Computed values

Within r2SCAN meta-GGA, Al2 B28 Ga1 [P1] is found to have an elastic constant (C24) of 58.4 GPa, an elastic constant (C25) of 7.4 GPa, an elastic constant (C26) of 24.6 GPa, an elastic constant (C34) of 18.6 GPa, an elastic constant (C35) of -36.5 GPa and an elastic constant (C36) of 6.0 GPa.
Ca10 F2 O24 P3 V3 [P-6] was studied in r2SCAN meta-GGA, where its energy above hull equals 4 meV/atom, its cohesive energy equals 5.96 eV/atom and its density equals 3.25 g/cm³.